Compound & Space group & Theory & Remark & Frequency of the lowest Γ-point optical mode (negative values denote imaginary frequencies) [cm-1] \\
\hline
BiCrO4 & C2/c, monoclinic & PBEsol & doubtful: it relaxed to a cell whose proportions differ from the given one's by over 8% & 72.65 \\